Calculated properties

1. PbSi2Ge3 (C2221): PET-MAD-S 1.6 (machine-learned potential) volume 24.4 Å³ per atom